Formula	Space group	Method	Result
monoclinic Li₃CoCO₇P	P2₁/m, monoclinic	r²SCAN+U	electron effective mass for density of states calculations 30 m_0; effective density of states for electrons at T = 300 K 4e+21 cm⁻³; energy distance to the next-lowest conduction band with the same spin orientation 0.00 eV; density-of-states mass md* for holes 15 m_0; effective density of states for holes at T = 300 K 1.4e+21 cm⁻³; separation of the two highest valence bands in the VBM spin channel 0.02 eV
orthorhombic Sn₃MgY	Pbcm, orthorhombic	r2SCAN	mean Bader charge on yttrium atoms 1.52 e; mean Bader charge on magnesium atoms 1.47 e; mean Bader charge on tin atoms -1.00 e
tetragonal In₅FeHf	P4/mmm, tetragonal	r2SCAN	elastic tensor component C11 128 GPa; elastic tensor component C12 39.1 GPa; elastic tensor component C13 64.9 GPa; elastic tensor component C33 126 GPa; elastic tensor component C44 32.6 GPa; elastic tensor component C66 31.6 GPa
monoclinic CsAcS₂O₈	P2₁/m, monoclinic	r2SCAN	cell volume per atom 16.5 A^3/atom
monoclinic GaY₄Te₂S	P2/m, monoclinic	r²SCAN+rVV10	S quadrupolar coupling magnitude 1.90 MHz; highest-frequency S NQR line 0.978 MHz
C10H4CuN5O2	P-1	r²SCAN+rVV10 shifted to the HSE06 gap	index of refraction at 589 nm along a principal axis tilted 36° from b 1.65; principal refractive index at 589 nm (axis inclined 37° to c) 2.49; refractive index n at 37° from [100] (λ = 589 nm) 3.57
tetragonal Sn₃InPt₄Y₂	P-4m2, tetragonal	r2SCAN	interband contribution to ε2 at 0.5 eV 60; interband contribution to ε2 at 0.75 eV 41; interband contribution to ε2 at 1 eV 22; interband contribution to ε2 at 1.25 eV 15; interband contribution to ε2 at 1.5 eV 14; interband contribution to ε2 at 2 eV 11
tetragonal Pt₄NiCo₃	I4/mmm, tetragonal	r2SCAN	3d-projected local density of states at the Fermi level per eV per cobalt atom 0.97; 3d-projected local density of states at the Fermi level per eV per nickel atom 1.08; 5d-projected local density of states at the Fermi level per eV per platinum atom 0.36